{"formula": "PuNi3-type Ir3Y", "xc": "r²SCAN", "ΔE_f [eV atom⁻¹]": -0.64}